Simulation summary

r2SCAN run on LaNiCuSi2 (space group P4/nmm), (001) surface, ending in half a plane of La over Ni and, on the other side, ending in half a plane of La over Si finished: avg. surface energy γs = 1.75 J/m^2, directionally averaged mean tensile surface stress f = 0.8 N/m
r2SCAN run on (011) La3Pd5Si surface (space group Imma), top layer La, then 2 Pd and, on the other side, top layer LaSi, then LaPd2 finished: avg. surface energy γs = 1.24 J/m^2, directionally averaged mean tensile surface stress f = 1.4 N/m
r2SCAN run on (10-10) TbAl2Si2 surface (space group P-3m1), top layer Tb, then AlSi and, on the other side, top layer AlSi, then AlSi finished: avg. surface energy γs = 1.17 J/m^2, directionally averaged mean tensile surface stress f = 0.6 N/m
r2SCAN run on (0001) K8Na3Tl13 surface (space group R-3m), top layer 3 Tl, then K and, on the other side, top layer 3 Na, then 3 Tl finished: avg. surface energy γs = 0.35 J/m^2, directionally averaged mean tensile surface stress f = 0.3 N/m
r2SCAN run on (01-11) Sr3HfTi2O9 surface (space group P-3m1), top layer HfTi2O6, then Sr3O3 and, on the other side, top layer Sr3O3, then HfTi2O6 finished: avg. surface energy γs = 1.23 J/m^2, offset of occupied surface levels above the VB edge = 0.90 eV, directionally averaged mean tensile surface stress f = 1.7 N/m
r2SCAN+U run on (1-11) CaLaFeSbO6 surface (space group P1), top layer O, then FeSb and, on the other side, top layer O, then O and La finished: avg. surface energy γs = 1.08 J/m^2, offset of occupied surface levels above the VB edge = 0.27 eV, energy of the lowest unoccupied surface state below the CBM = 0.99 eV, directionally averaged mean tensile surface stress f = 0.8 N/m
r2SCAN run on TiNbC2 (space group R-3m), (10-11) surface, ending in C over Nb and, on the other side, ending in Ti over C finished: avg. surface energy γs = 3.39 J/m^2, directionally averaged mean tensile surface stress f = 0.5 N/m
r2SCAN run on (20-1) Y2RhGa3 surface (space group Cm), top layer Y, then Ga finished: avg. surface energy γs = 1.01 J/m^2, directionally averaged mean tensile surface stress f = 1.1 N/m